Simulation summary

monoclinic HfO2, N at the O position (N(O)), on O bonded to 3 Hf at 2.08 Å on average, magnetization 0 μB per cell at charge +5 and 1 μB per cell at charge +4
functional: HSE06
remark: it has rearranged away from the named sites; an unsure charge correction; such values missed their lab check
emission FWHM at 0 K for electron capture in charge state +5: 0.59 eV